Computed values

Hf2ZrTa3Mn6 (Cmmm) by GGA-PBEsol (remark: doubtful: it relaxed to a cell whose proportions differ from the given one's by over 8%) -> HfTaMn2–ZrTaMn2 mixing energy (P4/mmm endmembers as reference) 0.294 meV/atom, ν_H 0.316, polycrystalline longitudinal sound velocity 5.098 km s⁻¹, transverse elastic wave velocity in the polycrystal 2.643 km s⁻¹, Debye temperature from elastic constants 361.0 K